Fe7Ni2 (space group P-3m1), +3.6% biaxial strain in the (0001) plane, other dimensions held by HISS → theoretical VBM–CBM gap 0.00 eV
ordered In0.8Al0.2P0.4Sb0.6 (space group C2), +3.6% shear, axes [001] and [010] by DFT (r2SCAN) → mean nearest-neighbor separation 2.566 Å, shortest In nearest-neighbour distance 2.568 Å, distance from indium to the furthest atom in its first coordination sphere 2.833 Å
Pt2Cu4Al (space group R3m), in the unit cell of Ni2Cu4Al by hybrid DFT (HSE06) → electronic DOS in a window of about ±0.2 eV centered on the Fermi energy 0.267 states/eV per atom
AgZnPO4 (space group I-4) by PBEsol+D3(BJ) (remark: doubtful) → m_h* (harmonic average over directions) 1.934 m_0
MnB (space group I41/amd) by optB88-vdW (remark: doubtful: it includes the strain energy of another functional's geometry) → ΔE_f -0.50 eV/atom; vs experiment: MnB (Pnma): formation enthalpy -75.3 kJ/mol (298 K)
TlAg2BiCl6 (space group R-3) by DFT (r2SCAN) (remark: doubtful) → m_h* (harmonic average over directions) 4.188 m_0
Mn2CoNi (space group Cmmm) by DFT (PBEsol) → theoretical VBM–CBM gap 0.00 eV
C27H22N2O (space group P-1), at 1 GPa by r²SCAN+D3(BJ) → electron effective mass m* 2.34 m_0